Simulation summary

Q: What does HSE12 give for Ta<sub>4</sub>Nb<sub>3</sub> in P6/mmm, no. 191?
A: The calculated energy band gap is 0.0 eV.

As measured, GeO2 (P42/mnm) has a band gap of 4.68 eV (rutile).
Q: What does DFT-LDA give for rutile GeO<sub>2</sub> in P4<sub>2</sub>/mnm, no. 136?
A: The calculated energy band gap is 1.3 eV.

Task: estimate the DFT-LDA result for ZnY3N in Pm-3m (on the lattice of MgY3N).
Answer: calculated energy band gap 0.0 eV

Task: estimate the MS-PBEl result for Ni2SnSb in R-3m.
Answer: calculated energy band gap 0.0 eV

Task: estimate the HSE result for MgCdZn<sub>3</sub>S<sub>5</sub> in R3m, no. 160 (+2% (0001) biaxial strain).
Answer: calculated energy band gap 2.9 eV

Task: estimate the r²SCAN+rVV10 result for LaIr<sub>2</sub>GeSi in I4mm, no. 107.
Answer: calculated energy band gap 0.0 eV

Q: What does r²SCAN+rVV10 give for CaBa<sub>2</sub>Br<sub>6</sub> in R-3m, no. 166?
A: The calculated energy band gap is 4.5 eV.

Q: What does AM05 give for LiAg<sub>2</sub>Al<sub>3</sub>O<sub>6</sub> in C2/m, no. 12 (fixed LiAg<sub>2</sub>Ga<sub>3</sub>O<sub>6</sub> cell)?
A: The calculated energy band gap is 1.8 eV.

Task: estimate the HSE result for Zr2TiPdSi4 in Pm.
Answer: calculated energy band gap 0.0 eV

Q: What does r²SCAN+rVV10 give for α-Mg<sub>2</sub>C<sub>3</sub> (-3.6% (001) biaxial strain)?
A: The calculated energy band gap is 2.3 eV.

Q: What does HSE give for Pb<sub>3</sub>GeS<sub>3</sub>Se in Pmmm, no. 47 (fixed SnPb<sub>3</sub>S<sub>3</sub>Se cell)?
A: The calculated energy band gap is 0.5 eV.

Task: estimate the MS2 result for RbKBr<sub>2</sub>F<sub>2</sub> in Cmcm, no. 63 (under biaxial strain of +3% in the (100) plane, other dimensions fixed).
Answer: calculated energy band gap 2.6 eV